Calculated properties

hybrid DFT (HSE06) predicts that trigonal NaTlF₄ (P3₁21) has an electronic permittivity of 2.46, a refractive index of 1.57, a birefringence of 0.011, a reflectance below the gap of 0.049 and an electronic polarisability of 6.21 Å³ per formula unit.
hybrid DFT (HSE06) predicts that orthorhombic LiGdO₂ (Pnma) has an electronic permittivity of 3.52, a refractive index of 1.87, a birefringence of 0.112, a reflectance below the gap of 0.093 and an electronic polarisability of 5.63 Å³ per formula unit.